| Formula | Space group | Method | Volume per atom [Å³ per atom] |
|---|---|---|---|
| Al4 Co1 Rh2 | R3̄m, No. 166 | r²SCAN+rVV10 | 14 |